Within r2SCAN meta-GGA, AlB2P3 [#156] (fixed AlB2As3 cell) is found to have a mean nearest-neighbour (NN) spacing of 2.109 Å and an avg. 1NN shell distance (P site) of 2.187 Å.
Within r2SCAN meta-GGA, the copper tin telluride Cu2SnTe3 [#44] (+3% equibiaxial strain in (010), other strain components zero) is found to have a mean nearest-neighbour (NN) spacing of 2.655 Å, a minimum distance from Cu to its nearest neighbors of 2.618 Å and a largest Cu–ligand distance in the first coordination shell of 2.639 Å.
Al2In3P4Sb [#44] (uniaxially strained by +1.6% along [100], zero transverse strain) was studied in HSE06 hybrid DFT, where its mean nearest-neighbour (NN) spacing equals 2.505 Å, its minimum distance from In to its nearest neighbors equals 2.559 Å and its largest In–ligand distance in the first coordination shell equals 2.766 Å.
Within r2SCAN meta-GGA, ordered Mg0.25Zn0.75O [#156] (uniaxially strained by +2.25% along [0001], zero transverse strain) is found to have a mean nearest-neighbour (NN) spacing of 1.987 Å, a minimum distance from Mg to its nearest neighbors of 1.974 Å and a largest Mg–ligand distance in the first coordination shell of 1.997 Å.